{"compound": "Ag5Cu", "space_group": "Pmmm", "method": "HSE06", "theoretical band gap [eV]": 0.0}
{"compound": "ordered Sr0.25Ca0.75S", "space_group": "R-3m", "method": "WC", "theoretical band gap [eV]": 2.3}